{"compound": "CuO2Sn", "space_group": "P4mm", "system": "ultrathin sheet, 4L", "method": "PBE+D3(BJ)", "remark": "doubtful", "cleavage energy [J m-2]": 0.50}